DFT results

crystal & symmetry & system & method & computed smallest direct gap [eV] \\
\hline
ordered Sn0.2Ge0.4Si0.4 & R3m & P = 4 GPa & r²SCANh & 0.723 \\
Ge3CO8 & C2 & - & HSE03 & 5.151 \\
Na2SnCSiO7 & P21/m & - & HSE06@PBE & 5.151 \\
rhombohedral cesium germanium chloride & R3m & [1-100] axis strained uniaxially by +1.5% & GGA-PBE & 2.130 \\